Simulation summary

| Crystal | Symmetry | Case | lab value | Functional | Remark | Result |
|---|---|---|---|---|---|---|
| InB₃AsSb₃ | Amm2, #38 | - | - | TM | doubtful | extinction coefficient k at 589 nm 0.483 |
| CoNi₂Ga | P4/mmm, #123 | -2% isotropic strain within the (001) plane | - | AM05 | - | volume 10.8 Å³/atom |
| tetragonal ZrO₂ | - | strained +1.5% in shear between [100] and [001] | unstrained ZrO2 (tetragonal, P42/nmc): band gap 5.8 eV | HSE | - | calculated energy gap 5.74 eV |
| CsAlAsH | P3m1, #156 | +1.6% isotropic strain within the (0001) plane | - | r²SCAN | - | calculated energy gap 2.15 eV |
| BaPdF5 | Immm | +1% biaxial strain in the (001) plane | - | GGA-PBEsol | - | calculated energy gap 0.00 eV |
| CuZnSi₂O₆ | P3m1, #156 | - | - | MACE-MPA-0 (machine-learned potential) | - | ΔE_f -1.62 eV per atom |
| ScMnGe | P6̄2m, #189 | - | - | HISS | - | calculated energy gap 0.00 eV |
| Ba4SnGeBi4 | Cm | - | - | PET-OMat-S (machine-learned potential) | - | volume 39.6 Å³/atom |
| tetragonal CsAuBr₃ perovskite | I4/mmm, #139 | -0.8% isotropic strain within the (001) plane | unstrained CsAuBr3 (distorted perovskite, I4/mmm): optical gap 1.6 eV (optical reflectivity) | HSE06@PBE | - | calculated energy gap 0.95 eV |
| TiRhCo₂ | P4/mmm, #123 | - | - | HSE | - | calculated energy gap 0.00 eV |
| Ti3Ru4Ni2Al3 | P-3m1 | P-3m1 order with 33% unlike pairs | - | r²SCAN | - | ΔE_f -0.82 eV per atom |
| SiSe₂ | P3̄m1, #164 | +0.75% isotropic strain within the (0001) plane | - | LDA (VWN) | - | hole effective mass m_h* harmonically averaged over directions 0.363 m0 |
| Ru₂Ir₃Ag₃ | Pmm2, #25 | cell parameters taken from Ru₂Co₃Ag₃ | - | GGA-PBEsol | - | density of states N(E) averaged over approximately E_F ± 0.2 eV 1.172 states/eV per atom |
| CClN | Pmmn | at 4.5 GPa | - | r²SCAN | - | calculated smallest direct gap 6.060 eV |
| IrAg₂CuAl₄ | P3m1, #156 | - | - | r²SCAN | - | ΔE_f -0.30 eV per atom |
| Pb3SnSe2Te2 | P4/mmm | -0.75% uniaxial strain along [110] | - | r²SCAN | - | average transverse strain 0.050 % |